Q: What does HSE06 hybrid DFT give for Br2 O4 Pb2 Sn1 Te1 (Amm2) (+2.4% biaxial strain in the (100) plane, other dimensions held)?
A: The calculated minimum direct energy gap is 2.467 eV, the hole effective mass (harmonic mean over directions) is 1.329 m_0, the E$_{strain}$ is 6.474 meV/atom and the average of the two in-plane principal stresses (tension taken as positive) is 1.969 GPa.

Q: What does HSE06+BSE give for Na2BaSrB2O6 (Cm) (+2% biaxial strain in the (100) plane)?
A: The binding energy E$_b$ of the lowest-energy direct exciton is 0.783 eV and the n at 589 nm including e–h interaction is 1.802.

Task: estimate the MS-PBEl result for HfTaMo2O8 (C2/m).
Answer: density of states within about 0.4 eV of the Fermi energy 0.225 states/eV per atom, degree of spin polarisation around E$_F$ 99.51 % and maximum local spin moment 2.118 μ_B

Q: What does r2SCAN meta-GGA give for Ba6 Bi1 Cd1 Sb1 (P$\bar{6}$)?
A: The ΔE$_f$ is -0.75 eV/atom.

Task: estimate the rev-vdW-DF2 result for VPt3Se6Te2 (P3m1) (+1% uniaxial strain along [11-20]).
Answer: degree of spin polarisation around E$_F$ 45.83 %, maximum local spin moment 1.682 μ_B, E$_{strain}$ 0.540 meV/atom and σ (uniaxial, tension positive) 0.866 GPa

Task: estimate the Stillinger-Weber (force field) result for CdHg3S4 (R3m) (+0.8% uniaxial strain along [1-100]).
Answer: E$_{strain}$ 0.389 meV/atom and σ (uniaxial, tension positive) 0.611 GPa

Q: What does HSE06 hybrid DFT give for AgSbSe (Pnma) (+0.8% uniaxial strain along [001])?
A: The calculated band-gap energy is 0.68 eV.

Task: estimate the LAK result for Ga3BPAs2Sb (P1) (remark: doubtful: it includes the strain energy of another functional's geometry).
Answer: ΔE$_f$ -0.23 eV/atom

Q: What does PBEsol+DMFT give for Cl6 Fe2 Pb1 (P$\bar{3}$1m)?
A: The maximum long-time d-shell magnetic moment in the paramagnetic phase is 3.865 μ_B and the maximum short-time (τ = 0) d-shell moment is 3.884 μ_B.

Task: estimate the DFT (PBEsol) result for Au1 O8 P3 (C2/m) (remark: without LO-TO splitting).
Answer: maximum zone-center phonon frequency (no LO-TO splitting) 1277 cm-1

Q: What does DFT (PBEsol) give for Mg6MnAs2 (P-62m) (-1.5% uniaxial strain along [0001])?
A: The calculated band-gap energy is 0.00 eV.

Task: estimate the DFT-LDA result for Hf1 Sb4 Sr2 Zr1 (P2/m) (on the lattice of Ca2HfZrSb4).
Answer: density of states within about 0.2 eV of the Fermi energy 0.203 states/eV per atom

Q: What does r2SCAN+rVV10 give for ordered Mo$_{0.75}$W$_{0.25}$Te$_2$ (Imm2) (-1.6% uniaxial strain along [100]) (remark: doubtful)?
A: The hole effective mass (harmonic mean over directions) is 0.644 m_0.

Task: estimate the DFT (PBEsol) result for Pt1 Ti1 (P2$_1$3).
Answer: elastic modulus C$_{11}$ 202.5 GPa, elastic modulus C$_{12}$ 190.3 GPa and elastic modulus C$_{44}$ -1.85 GPa

Task: estimate the HSE06 hybrid DFT result for Ru1 Ta2 (P$\bar{3}$m1).
Answer: ΔE$_f$ -0.44 eV/atom

Q: What does r2SCAN meta-GGA give for CuNi2AuIn2 (Cmmm) (+1.5% uniaxial strain along [001])?
A: The longest Au bond length in the first coordination shell is 3.572 angstrom and the mean transverse normal strain is -0.335 %.